DFT results

Cs2RbCaF6 in Fm-3m by HSE06 hybrid DFT => max abs(m) in F atomic spheres 0.18 μB
U₃Pd₃Sb₄ (uranium palladium antimonide) in No. 220 by r2SCAN meta-GGA => average Bader volume per U atom 21.9 Å3, average Bader volume per Pd atom 20.0 Å3, average Bader volume per Sb atom 27.1 Å3
RbCuHgSe₂ (rubidium copper mercury selenide) in No. 13 by r²SCAN+rVV10 => mercury electric field gradient (Vzz) -20.2 ×10²¹ V/m², EFG asymmetry (Hg) 0.52, Hg quadrupolar coupling constant CQ (absolute value) 189 MHz, highest NQR transition frequency for Hg 98.7 MHz
Mg₄Nb₂O₉ (magnesium niobium oxide) in No. 165, Nb-on-Mg antisite defect (NbMg), 4d (1/3, 2/3, z) with z = 0.31, growth limit where the defect's ΔHf is lowest by r²SCAN with HSE06 band edges => energy of formation for net charge +3 with the electron chemical potential at the VBM -10.03 eV, energy of formation for net charge +2 with the electron chemical potential at the VBM -6.53 eV, energy of formation for net charge +1 with the electron chemical potential at the VBM -2.80 eV, energy of formation for net charge 0 with the electron chemical potential at the VBM 1.58 eV, energy of formation for net charge -1 with the electron chemical potential at the VBM 6.19 eV, energy of formation for net charge -2 with the electron chemical potential at the VBM 11.41 eV